{"formula": "bare (111)-oriented copper surface", "case": "ordered monolayer of the phosphonic acid C4H11O3P (R-PO(OH)2 → RPO3* + H2, R = butyl), surface density 5.21 molecules per nm², 2 in each cell", "xc": "BEEF-vdW on rev-vdW-DF2 geometries", "remark": "this kind of calculation missed its lab check; such changes were mostly too negative; includes a rearrangement of the surface; without spin, though the layer may be magnetic", "Φ_coated − Φ_uncoated [eV]": -0.31}